Calculations on Pb4SeTeS2 [Cmmm] with B1WC (remark: doubtful: it includes the strain energy of another functional's geometry) yield a mixing enthalpy with respect to Cmmm Pb4SeTe3 and Cmmm Pb4SeS3 of 42.34 meV atom⁻¹.